Simulation summary

Within r2SCAN with spin–orbit coupling, orthorhombic Sc3RhC4 (Immm) (r2SCAN structure, axes a < b < c) (remark: the lattice has imaginary phonons at 295 K in one or more functionals) is found to have a mean Fermi velocity of 4.51 ×10⁵ m/s.

Within HSE06, Zr3Hg (Pm-3n) (r2SCAN structure) is found to have a mean Fermi velocity of 4.42 ×10⁵ m/s.

Within HSE06, orthorhombic TiB (Pnma) (r2SCAN structure, axes b < c < a) is found to have a mean Fermi velocity of 5.49 ×10⁵ m/s.

Within LAK, monoclinic Rh2Ga9 (P2_1/c) (r2SCAN structure, axes b < a < c) is found to have a mean Fermi velocity of 6.19 ×10⁵ m/s.

Nb2Te3 (C2/m) (r2SCAN structure, axes b < c < a) was studied in r²SCAN (remark: without dispersion, so weakly bound layers or chains may lie too far apart), where its mean Fermi velocity equals 2.36 ×10⁵ m/s.

rhombohedral Pd3Pb2Se2 (R-3m) (r2SCAN structure) was studied in r2SCAN with spin–orbit coupling, where its mean Fermi velocity equals 3.36 ×10⁵ m/s.

Within r²SCAN, hexagonal Zr5Sn3N (P6_3/mcm) (r2SCAN structure) is found to have a mean Fermi velocity of 3.27 ×10⁵ m/s.

Within r²SCAN, orthorhombic CaPdCd2 (Pnma) (r2SCAN structure, axes c < a < b) is found to have a mean Fermi velocity of 5.87 ×10⁵ m/s.

Sc3Cu4Ge4 (Immm) (r2SCAN structure, axes a < b < c) was studied in r2SCAN with spin–orbit coupling, where its mean Fermi velocity equals 5.92 ×10⁵ m/s.

Within r²SCAN, orthorhombic SrAu3Al2 (Pnma) (r2SCAN structure, axes b < c < a) is found to have a mean Fermi velocity of 5.20 ×10⁵ m/s.

orthorhombic YPd2Si (Pnma) (r2SCAN structure, axes c < b < a) was studied in r2SCAN with spin–orbit coupling, where its mean Fermi velocity equals 3.50 ×10⁵ m/s.

Within LAK, orthorhombic Lu2Pt (Pnma) (r2SCAN structure, axes b < a < c) is found to have a mean Fermi velocity of 2.76 ×10⁵ m/s.

Within HSE06, ScNiGe (Pnma) (r2SCAN structure, axes b < a < c) is found to have a mean Fermi velocity of 5.64 ×10⁵ m/s.

rhombohedral KCu4Sb2 (R-3m) (r2SCAN structure) was studied in r2SCAN with spin–orbit coupling, where its mean Fermi velocity equals 8.21 ×10⁵ m/s.

Within HSE06, orthorhombic Lu3Ge4 (Cmcm) (r2SCAN structure, axes a < b < c) is found to have a mean Fermi velocity of 7.04 ×10⁵ m/s.

Within r2SCAN with spin–orbit coupling, Nb4CoSi (P4/mcc) (r2SCAN structure) is found to have a mean Fermi velocity of 2.37 ×10⁵ m/s.

C54 TiSi2 (r2SCAN structure, axes a < b < c) was studied in r²SCAN, where its mean Fermi velocity equals 7.00 ×10⁵ m/s.

orthorhombic Ca3Rh8B6 (Fmmm) (r2SCAN structure, axes a < b < c) was studied in PBEsol, where its mean Fermi velocity equals 4.64 ×10⁵ m/s.

Within PBEsol, BaIr2P2 (I4/mmm) (r2SCAN structure) is found to have a mean Fermi velocity of 5.43 ×10⁵ m/s.

monoclinic Ba3Ge2N2 (P2_1/m) (r2SCAN structure, axes b < a < c) was studied in HSE06 (remark: without dispersion, so weakly bound layers or chains may lie too far apart), where its mean Fermi velocity equals 5.34 ×10⁵ m/s.

Within r²SCAN, hexagonal InTaS2 (P-6m2) (r2SCAN structure) is found to have a mean Fermi velocity of 6.30 ×10⁵ m/s.

CsCl-type YCu (r2SCAN structure) was studied in HSE06, where its mean Fermi velocity equals 7.51 ×10⁵ m/s.

tetragonal IrIn3 (P4_2/mnm) (r2SCAN structure) was studied in LAK, where its mean Fermi velocity equals 4.69 ×10⁵ m/s.

Within PBEsol, TaIrSi (Pnma) (r2SCAN structure, axes b < a < c) is found to have a mean Fermi velocity of 3.43 ×10⁵ m/s.